Calculated properties

We ran MACE-MPA-0 (machine-learned potential) on orthorhombic Mn1 N3 Sr3 [Cmcm, No. 63] (remark: without LO-TO splitting) and found that its highest-frequency Γ mode without LO–TO splitting is 564 cm^-1.

When tetragonal As4 Be2 Ge1 Sn1 [I-4, No. 82] is calculated with MACE-MPA-0 (machine-learned potential) (remark: without LO-TO splitting), the highest-frequency Γ mode without LO–TO splitting is 510 cm^-1.

When orthorhombic Co3 Fe1 Mn4 [Pmmm, No. 47] is calculated with SevenNet-l3i5 (machine-learned potential) (remark: without LO-TO splitting), the highest-frequency Γ mode without LO–TO splitting is 266 cm^-1.

We ran DFT-r2SCAN on a sheet of S1 Se1 Ta1 (+3% uniaxial strain along a shortest lattice vector, other dimensions held) (remark: without LO-TO splitting) and found that its highest-frequency Γ mode without LO–TO splitting is 357 cm^-1.

We ran MACE-MPA-0 (machine-learned potential) on Ru2Rh4Ni5 [P-1] (remark: without LO-TO splitting) and found that its highest-frequency Γ mode without LO–TO splitting is 215 cm^-1.

When Hf2Ir2Co2InAl [P-4m2] is calculated with PET-OMat-S (machine-learned potential) (remark: without LO-TO splitting), the highest-frequency Γ mode without LO–TO splitting is 276 cm^-1.

When tetragonal F2 Ga1 H4 Sc1 [I4/mmm, No. 139] is calculated with DFT-PBEsol (remark: without LO-TO splitting), the highest-frequency Γ mode without LO–TO splitting is 1953 cm^-1.

We ran PET-OMat-S (machine-learned potential) on orthorhombic Au2 Pd3 Ti1 [Cmmm, No. 65] (remark: without LO-TO splitting) and found that its highest-frequency Γ mode without LO–TO splitting is 202 cm^-1.